First-principles data

Calculations on Al10Co4TiTa (C2/m) with OFR2 (remark: doubtful: it includes the strain energy of another functional's geometry) yield a mixing energy relative to TiCo2Al5 and TaCo2Al5 in the P2/m structure of -0.113 meV/atom.